Calculated properties

- TaMoS2Se2 (P-6m2), (0001) biaxial strain, ε∥ = +1.6%, ε⊥ = 0: rVV10 N(E) within ~0.2 eV of EF 0.482 states/eV per atom
- Ga2Ru2Ge (P-3m1), using the Co2Ga2Ge cell parameters: r2SCAN N(E) within ~0.2 eV of EF 0.387 states/eV per atom